Computed values

Cu3O6ScY2 [C2/m] by evGW@r2SCAN -> theoretical band gap 4.2 eV